| crystal | space group | theory | remark | highest Γ-point phonon frequency [cm⁻¹] |
|---|---|---|---|---|
| Ga$_{2}$InS$_{6}$Sc | R3 | SevenNet-0 (machine-learned potential) | without LO-TO splitting | 318 |